{"compound": "Fe₅Ir₄", "space_group": "I4/mmm, tetragonal", "system": "neutral missing Fe atom", "method": "r2SCAN", "total magnetic moment change ΔM upon vacancy formation [Bohr magnetons]": 2.08}
{"compound": "Th₂Fe₂Ge₂N", "space_group": "C2/m, monoclinic", "system": "neutral missing N atom", "method": "r2SCAN", "total magnetic moment change ΔM upon vacancy formation [Bohr magnetons]": 0.05}
{"compound": "Cu4HfTe4", "space_group": "I-42m", "system": "neutral Cu vacancy", "method": "r2SCAN+rVV10", "total magnetic moment change ΔM upon vacancy formation [Bohr magnetons]": 0.00}
{"compound": "Nb₄Fe₄Si₇", "space_group": "I4/mmm, tetragonal", "system": "neutral missing Fe atom", "method": "r2SCAN", "total magnetic moment change ΔM upon vacancy formation [Bohr magnetons]": 2.01}
{"compound": "Heusler ScPd2Al", "space_group": "Fm-3m", "system": "neutral Pd vacancy", "method": "r2SCAN", "total magnetic moment change ΔM upon vacancy formation [Bohr magnetons]": 0.00}
{"compound": "Y₂MoTe₃O₁₂", "space_group": "Pnma, orthorhombic", "system": "neutral missing O atom", "method": "r2SCAN+rVV10", "total magnetic moment change ΔM upon vacancy formation [Bohr magnetons]": 0.00}
{"compound": "Li₃Ni₄SbO₈", "space_group": "C2/m, monoclinic", "system": "neutral missing O atom", "method": "r2SCAN+U", "total magnetic moment change ΔM upon vacancy formation [Bohr magnetons]": 0.00}
{"compound": "Cs₂ZnTe₂", "space_group": "Ibam, orthorhombic", "system": "neutral missing Zn atom", "method": "r2SCAN", "total magnetic moment change ΔM upon vacancy formation [Bohr magnetons]": 0.00}
{"compound": "PdCu₃", "space_group": "R3̄m, rhombohedral", "system": "neutral missing Pd atom", "method": "r2SCAN", "total magnetic moment change ΔM upon vacancy formation [Bohr magnetons]": 0.00}
{"compound": "SrCa3Ti4O12", "space_group": "Pm", "system": "neutral Ti vacancy", "method": "r2SCAN", "total magnetic moment change ΔM upon vacancy formation [Bohr magnetons]": 0.00}
{"compound": "NaScSi2O6", "space_group": "C2/c", "system": "neutral O vacancy", "method": "r2SCAN", "total magnetic moment change ΔM upon vacancy formation [Bohr magnetons]": 0.00}
{"compound": "La₅RuTe₄", "space_group": "I4/m, tetragonal", "system": "neutral missing La atom", "method": "r2SCAN+rVV10", "total magnetic moment change ΔM upon vacancy formation [Bohr magnetons]": 0.00}